{"compound": "wurtzite GaN", "system": "Fe_{Ga}-H_{i} complex, charge +1, spin 5/2, about C3v symmetry, nucleus: N with 1 H at 1.01 Å and 3 Ga at 1.95 Å, 3.06 Å from the atom with the most spin", "method": "HSE06", "¹⁴N principal hyperfine coupling constant (smallest in magnitude) [MHz]": -0.21, "¹⁴N principal hyperfine coupling constant (middle by magnitude) [MHz]": -0.21, "A(¹⁴N) principal value (largest in magnitude) [MHz]": 1.15, "core-polarization correction to the ¹⁴N Fermi-contact hyperfine coupling [MHz]": -0.31}
{"compound": "beta-Si3N4", "space_group": "P6_3/m", "system": "B_{Si}-H_{i} complex, charge -1, spin 1/2, about C1 symmetry, nucleus: N with 3 Si at 1.73 to 1.76 Å, 2.46 Å from the atom with the most spin", "method": "HSE06", "remark": "this charge is never the stable one", "¹⁴N principal hyperfine coupling constant (smallest in magnitude) [MHz]": 2.17, "¹⁴N principal hyperfine coupling constant (middle by magnitude) [MHz]": 2.19, "A(¹⁴N) principal value (largest in magnitude) [MHz]": 9.62, "core-polarization correction to the ¹⁴N Fermi-contact hyperfine coupling [MHz]": -2.24}